{"compound": "bare, unpassivated (-111) surface of the monoclinic polymorph of ZrO2", "system": "surface O atom (bonded to 2 Zr, and to Si of the adsorbate; 0.1 Å above the adsorbate-free surface's top heavy atom) beside reacted SiMe2Cl2 (split into C2H6ClSi (on O and Zr) and Cl (on Zr)), adsorbed at an areal density of 0.75/nm²", "method": "r2SCAN+rVV10", "remark": "other products may be lower", "distance from O to its nearest bonded Zr neighbour [Å]": 2.16, "longest O–Zr bond length [Å]": 2.25, "O–Si(ads) bond length [Å]": 1.63}